Computed values

KAc2IrO6(O2) (space group P2/m) was studied in DFT-HSE06, where its computed smallest valence-to-conduction band separation at the same k-point equals 0.50 eV.
potassium zirconium oxide (K<sub>2</sub>Zr<sub>2</sub>O<sub>5</sub>) (space group Pnna, orthorhombic) was studied in DFT-r2SCAN, where its mean Bader charge on potassium atoms equals 0.84 e, its mean Bader charge on zirconium atoms equals 2.62 e and its mean Bader charge on oxygen atoms equals -1.39 e.
lithium tin iodide (LiSnI<sub>4</sub>) (space group C2/m, monoclinic) was studied in r2SCAN+rVV10, where its computed E<sub>g</sub> equals 0.0 eV.
Within DFT-r2SCAN, Mg4Ta3NbN8 (space group R-3m) is found to have a dip position in the reflection spectrum of 560 nm and a dip reflectivity R<sub>dip</sub> of 8 %.